Simulation summary

wurtzite MgO, neutral H$_{i}$, 36-atom cell, O-rich growth conditions; DFT (r2SCAN) (remark: doubtful); defect formation energy: 3.20 eV
Ni$_6$In$_2$BiSb (space group P2), neutral V$_{Ni}$ (next to 2 Bi, 3 In, 5 Ni and 1 Sb), 30-site supercell, all Δμ = 0 relative to the elemental phases; PET-OMat-S (machine-learned potential); defect formation energy: 0.41 eV
InAlSb2 (space group P3m1), neutral In interstitial, 36-atom cell, from the pure elements; DFT (r2SCAN) (remark: doubtful); defect formation energy: 1.76 eV
InGaPAs (space group C222), neutral P$_{As}$, biaxially strained by -2.4% in the (110) plane (ordered-cell indices), supercell of 32 atoms, chemical potentials of the pure elements; PET-OMat-S (machine-learned potential); defect formation energy: -0.15 eV
CdZnSeTe (space group Cm), neutral Se vacancy (next to 3 Cd and 1 Zn), 24-atom cell, from the pure elements; SevenNet-0 (machine-learned potential); defect formation energy: 2.39 eV
ScGe2SbTe5 (space group P3m1), neutral Te-on-Ge antisite (site 1 of 2), 36-atom cell, from the pure elements; SevenNet-l3i5 (machine-learned potential) (remark: doubtful: it includes the strain energy of another functional's geometry); defect formation energy: 0.73 eV
TiIrSi$_2$ (space group P2$_1$/m), neutral Ti$_{Ir}$, 32-site supercell, all Δμ = 0 relative to the elemental phases; LAK (remark: doubtful: it includes the strain energy of another functional's geometry); defect formation energy: 1.01 eV
SrAg$_4$AsSb (space group R3m), neutral Ag$_{As}$, 28-site supercell, all Δμ = 0 relative to the elemental phases; PET-MAD-S 1.6 (machine-learned potential); defect formation energy: 1.23 eV
Al2Cu (space group P-3m1), neutral O interstitial, 27-atom cell, Al-rich; MACE-MPA-0 (machine-learned potential); defect formation energy: -3.99 eV
K2TaNbO6 (space group P4/mmm), neutral K interstitial, 30-atom cell, from the pure elements; DFT (r2SCAN) (remark: doubtful: it includes the strain energy of another functional's geometry); defect formation energy: 5.12 eV
In4TeSe2S (space group R3m), neutral S-on-In antisite (site 1 of 4), 32-atom cell, from the pure elements; PET-OMat-S+D3(BJ) (machine-learned potential); defect formation energy: 1.84 eV
SnC (space group P6$_3$mc), neutral Sn$_{C}$ (site 1 of 3), 48-atom cell, Sn-rich growth conditions; DFT (PBEsol); defect formation energy: 4.55 eV